## In at the (11-24)[1-100] symmetric tilt grain boundary in hcp Ru, substituting on the most compressed Ru site, one solute atom per 0.65 nm²
DFT (r2SCAN) results
remark: this method missed its lab check
E_seg vs. substitutional solute in bulk Ru (E_seg < 0: segregation favored): -0.08 eV